Crystal & System & Theory & Remark & Average phonon-defect relaxation rate 1/τ at 1.5 THz, mass mismatch only [ns⁻¹] & Average phonon-defect relaxation rate 1/τ at 2 THz, mass mismatch only [ns⁻¹] & Average phonon-defect relaxation rate 1/τ at 3 THz, mass mismatch only [ns⁻¹] & Average phonon-defect relaxation rate 1/τ at 4 THz, mass mismatch only [ns⁻¹] \\
\hline
wurtzite zinc(II) oxide & magnesium incorporated on the zinc sublattice (MgZn), defect conc. 1E20/cm³, charge 0 & HSE06 (partly with r²SCAN force constants) + T-matrix and Boltzmann transport & the same calculation in r2SCAN missed its lab check & 0.28 & 0.86 & 6.3 & 21 \\